| Crystal | Case | Theory | Remark | Result |
|---|---|---|---|---|
| methylated a-SiO₂ representing SiOCH, with surface densities of 2.8 nm⁻² for Si-CH₃ and 1.4 nm⁻² for OH | reaction O-H* + Ru(PhEt)(Et-chd) → O-Ru(Et-chd)(PhEt·H)* (Ru(PhEt)(Et-chd) = (1-ethyl-1,4-cyclohexadiene)(ethylbenzene)ruthenium), 1.45 nm² supercell | rev-vdW-DF2//r2SCAN+rVV10 | not checked against measurements; one patch of a glass that a learned potential made; the slab may have a lower form | reaction energy (from the separated reactants to the adsorbed products) -0.24 eV |
| a-InGaZnO₄ (cooling rate 3 K/ps) | In atom (bonded to 6 O; 3.32 Å from the defect) at an O vacancy holding one H (charge +1; as H on metal; the missing O was bonded to 3 In and 1 Zn; nearest metals Zn at 2.0 Å, In at 2.0 Å, In at 2.7 Å, In at 3.1 Å and Ga at 3.3 Å) | r2SCAN | not checked against measurements; a learned potential made the glass; without the cell's charged background, about 0.2 eV higher per unit of positive charge; with the core hole its sign may differ | initial-state In 1s binding-energy shift (relative to its element's mean in the defect-free film) -0.54 eV; initial-state In 1s binding-energy shift (relative to the same atom without the defect) -0.01 eV |